First-principles data

DFT-PBE predicts that the (100) facet of Co2ZrSi2 (I4/mmm, no. 139) (film thickness 5.6 Å) has an average DOS within approximately ±0.2 eV of the Fermi level of 1.066 states/eV per atom.